Calculations on the (100) surface of LiAgSO4 (space group I-4) (7.6 Å film) with DFT (PBEsol) yield a calculated electronic band gap of 2.90 eV. With hybrid DFT (HSE06), we obtain for the (100) surface of Ga4AlSb5 (space group I-4) (4.8 Å film) a calculated electronic band gap of 0.41 eV. As measured, Al0.2Ga0.8Sb (alloy, F-43m) has a band gap of 0.94 eV (300 K, cast ingot, p-type 8.6e17 to 2.8e18 cm-3, optical). With DFT (PBEsol), we obtain for GaAl3As4 (space group P-43m, #215) a calculated electronic band gap of 1.05 eV. In experiments on Ga0.25Al0.75As (alloy, F-43m), the band gap is 2.0 eV (300 K, indirect, Schottky barrier photoresponse). Calculations on the (010) face of Ti2CoS4 (space group C2/m, #12) (5.0 Å thick) with DFT (PBEsol) yield a calculated electronic band gap of 0.00 eV. Calculations on Al7Ti3 (space group C2/m, #12) with hybrid DFT (HSE06) yield a calculated electronic band gap of 0.00 eV. Calculations on the (11-20) face of BiSc2Te (space group R-3m, #166) (6.2 Å thick) with DFT (r2SCAN) yield a calculated electronic band gap of 0.00 eV. With hybrid DFT (HSE06), we obtain for the (100) surface of Pu2Pd2In (space group P4/mbm) (3.7 Å film) (remark: not the ground state) a calculated electronic band gap of 0.00 eV. Calculations on the (001) face of niobium metal (space group Cccm, #66) (7.2 Å thick) with DFT (PBEsol) yield a calculated electronic band gap of 0.00 eV. Experimentally, bulk Nb (phase not stated) has a band gap of 0 eV (a metal, no gap). Calculations on Ir6ZrHfGe8 (space group Cm, #8) with DFT (LDA) yield a calculated electronic band gap of 0.00 eV. Calculations on the (110) face of ZnCaP (space group C2/m, #12) (7.4 Å thick) with hybrid DFT (HSE06) yield a calculated electronic band gap of 0.24 eV. With hybrid DFT (HSE06), we obtain for Ti2NbSiC4 (space group Pm, #6) a calculated electronic band gap of 0.00 eV. Calculations on a two-dimensional (2D) nanosheet of VSiTe (space group P4/nmm, #129) (N = 2 layers) with DFT (LDA) yield a calculated electronic band gap of 0.00 eV. With HISS, we obtain for a two-dimensional (2D) nanosheet of mercuric selenide (space group Pnma, #62) (1 monolayer) a calculated electronic band gap of 2.04 eV. Measurements on bulk HgSe (F-43m) find a band gap of 0.0 eV (zero-gap material). With vdW-DF2, we obtain for the (10-10) face of Bi2Y3S (space group P-3m1, #164) (14.6 Å thick) a calculated electronic band gap of 0.00 eV. With DFT (PBEsol), we obtain for a (110) thin film of silver(I) bromide (thickness ≈ 14 Å, Na substituted for the outermost Ag) a calculated electronic band gap of 1.17 eV. With hybrid DFT (HSE06), we obtain for MgKSbCl6 (space group P312, #149) a calculated electronic band gap of 4.28 eV. With DFT (PBEsol), we obtain for the (110) face of Pt4IrSc5 (space group P4/mmm, #123) (9.3 Å thick) a calculated electronic band gap of 0.00 eV. With hybrid DFT (HSE06), we obtain for Ir2Mn3CrTi6 (space group Amm2, #38) a calculated electronic band gap of 0.00 eV. With OFR2, we obtain for InPdPtLa (space group P6_3mc, #186) a calculated electronic band gap of 0.00 eV. With hybrid DFT (HSE06), we obtain for the (100) surface of CaAl2Se4 (space group I422) (3.7 Å film) a calculated electronic band gap of 3.72 eV. With hybrid DFT (HSE06), we obtain for a two-dimensional (2D) nanosheet of Bi2PbS4 (space group R-3m, #166) (N = 2 layers) a calculated electronic band gap of 1.46 eV. Calculations on AlCo3Zr2 (space group P6_3/mmc, #194) with HSE03 yield a calculated electronic band gap of 0.00 eV. With WC, we obtain for Cs2AsPS6 (space group Imm2, #44) a calculated electronic band gap of 0.89 eV. Calculations on Ga2Pt2Mg (space group Pmmn, #59) with BEEF-vdW yield a calculated electronic band gap of 0.00 eV. Calculations on the (100) face of Al2Ag2La (space group I4/mmm, #139) (9.0 Å thick) with HSE12s yield a calculated electronic band gap of 0.00 eV. Calculations on Al5Ni4Nb (space group P4/mmm, #123) with optB86b-vdW yield a calculated electronic band gap of 0.00 eV. Calculations on a (001) thin film of SnTiZr (approximately 8 Å thick, indexed in the unit cell of the ordered structure) with DFT (LDA) yield a calculated electronic band gap of 0.00 eV. With DFT (LDA), we obtain for a two-dimensional (2D) nanosheet of InBi3Sb2Te9 (space group Cm, #8) (1 monolayer) a calculated electronic band gap of 0.63 eV. With hybrid DFT (HSE06), we obtain for a (110) thin film of Pd2NbZr3 (approximately 10 Å thick, {110} in cubic notation, with nickel replacing the outermost palladium) a calculated electronic band gap of 0.00 eV. Calculations on the (010) face of Ga3InCu (space group P2_1/m, #11) (5.8 Å thick) with hybrid DFT (HSE06) yield a calculated electronic band gap of 0.00 eV. With hybrid DFT (HSE06), we obtain for the (010) face of lithium azide (LiN3) (space group C2/m, #12) (6.6 Å thick) a calculated electronic band gap of 5.57 eV. With hybrid DFT (HSE06), we obtain for the (110) face of AlGa2Co3 (space group P4/mmm, #123) (6.0 Å thick) a calculated electronic band gap of 0.00 eV.